Compound, Space group, System, Theory, Remark, Result
Ga6N5P, "P3m1, trigonal", -, PET-OMat-S (machine-learned potential), without LO-TO splitting, highest Γ-point phonon frequency 673 1/cm
W2S3Se, "P3m1, trigonal", -, PBE+D3(BJ), -, cell volume per atom 18.0 Å^3/atom
K2CuPCl6, "Fm-3m, cubic", -, GGA-PBEsol, without LO-TO splitting, highest Γ-point phonon frequency 283 1/cm
YAlSi2O7, C2, -, r²SCAN, doubtful, hole effective mass mh* harmonically averaged over directions 2.696 mₑ
TaCo2, "Fd-3m, cubic", (111) plane strained biaxially by -1%, GGA-PBEsol, -, net magnetization 0.20 μB per atom
SnWO5, "Amm2, orthorhombic", -, r²SCAN, -, "calculated direct gap Eg,dir 0.747 eV"
In3GaP4, "P-4m2, tetragonal", (001) plane strained biaxially by -0.8%, GGA-PBE, -, length of lattice vector a 4.095 Å; length of lattice vector c 11.82 Å; mass per unit volume 4.509 g/cc; ⟨dNN⟩ 2.508 Å; distance from phosphorus to the closest atom in its first coordination shell 2.428 Å; distance from phosphorus to the furthest atom in its first coordination sphere 2.563 Å
Sn4S7Se, "P3m1, trigonal", -, PET-OMat-S+D3(BJ) (machine-learned potential), -, lowest optical phonon frequency at Γ (imaginary shown as negative) 18.25 1/cm
Na2MnGeS4, "I-42m, tetragonal", -, GGA-PBEsol, -, cell volume per atom 19.7 Å^3/atom
Ga4Se3S, "R3m, rhombohedral", -, PET-OMat-S+D3(BJ) (machine-learned potential), -, ΔHf -0.59 eV atom⁻¹
TiB, Pnma, "+1.6% biaxial strain in the (001) plane, other dimensions held", GGA-PBEsol, -, ⟨dNN⟩ 2.090 Å; distance from titanium to the closest atom in its first coordination shell 2.352 Å; distance from titanium to the furthest atom in its first coordination sphere 2.532 Å
Sn3As4, "I-43d, cubic", -, PET-MAD-S 1.6 (machine-learned potential), -, E − E(P63/m) -43.52 meV atom⁻¹